{"formula": "Sr2GaTaO6", "sg": "I4/m", "case": "self-trapped electron", "xc": "r²SCAN", "stabilisation energy of the self-trapped state [eV]": 0.56, "depth of the level below the bottom of the conduction band [eV]": 1.58, "strain energy of the distorted lattice [eV]": 1.02}
{"formula": "Sr₂RhTaO₆", "sg": "I4/m", "case": "self-trapped hole polaron", "xc": "r²SCAN", "stabilisation energy of the self-trapped state [eV]": 0.22, "level energy relative to the VBM (E − E_VBM) [eV]": 0.87, "strain energy of the distorted lattice [eV]": 0.65}